Ru₃Ir (P6₃/mmc), substitutional nickel on the ruthenium site (Ni_Ru), 1/18 substitution by HISS => density of states within about 0.4 eV of the Fermi level 0.631 states/eV per atom
PrZn₃P₃ (P6₃/mmc) by PBEsol => density of states within about 0.4 eV of the Fermi level 0.841 states/eV per atom, spin polarisation near the Fermi level 94.57 %, largest spin moment on one atom 1.952 μB
Ba₃SrRh₂H₁₀ (Pmm2) by HSE06 => calculated band gap 0.85 eV
SrMnTeO₆ (P312), neutral interstitial hydrogen (Hᵢ), calculated in a cell of 27 atoms by TASK => net spin moment of the cell 10 μB, largest spin moment on one atom 3.451 μB
Zr₅NO₂ (C2/c) by r2SCAN => formation energy -1.95 eV per atom
B20 PtAl (P213), Ir substituting for Al, 1 in 32 by WC (remark: doubtful: it includes the strain energy of another functional's geometry) => substitution energy 3.26 eV
Ni₅Ag₃ (Fmmm) by MACE-MPA-0 (machine-learned potential) => shear modulus (Hill average) 51.35 GPa, Young's modulus (Hill average) 136.2 GPa, highest zone-centre vibration of the computed cell 231.4 cm⁻¹, Poisson's ratio (Hill average) 0.326, longitudinal speed of sound in a polycrystal 4.589 km/s, transverse speed of sound in a polycrystal 2.330 km/s
Zr2TaRh (P4/mmm), Hf substituting for Ta, 1 in 8 by r2SCAN => lattice constant a 3.298 Å, lattice constant c 7.014 Å, mean distance from the doped site to its 14 nearest neighbours 3.162 Å, change in volume per atom 0.676 %
Cd₂ZnSSe₂(112̄0) (P3m1), slab thickness = 6.2 Å by r2SCAN+D4 => electron affinity 3.85 eV
PtS (P4₂/m), substitutional lutetium on the platinum site (Lu_Pt) (site 1 of 3), 1/16 substitution by HSE06 (remark: doubtful: it includes the strain energy of another functional's geometry) => substitution energy -2.13 eV
Sr2SeBr2, Te substituting for Br in a sheet, 1 in 14 by r2SCAN => net spin moment of the cell 1 μB, largest spin moment on one atom 0.660 μB
rutile MoO₂(110), slab thickness = 6.9 Å by r2SCAN => mean distance to the nearest neighbour 1.921 Å, distance between the film's outermost nuclei 6.903 Å, shortest distance between two atoms 1.824 Å